DFT results

With r²SCAN, we obtain for MnFe15 in Pm-3m (remark: doubtful: the run may have ended in a false, metastable or unconverged electronic or spin state) a volume of 12.0 Å³/atom.
With HSE12s, we obtain for Fe13Ge3 in Pm-3m (uniaxial ε_[111] = +3%, ε⊥ = 0) a calculated bandgap of 0.00 eV.
Calculations on TiAu4 in I4/m with EAM (force field) yield a volume of 17.4 Å³/atom.
Calculations on Cd3Hg3S2Te4 in Pm with PBE0 yield a calculated Eg (direct) of 0.918 eV.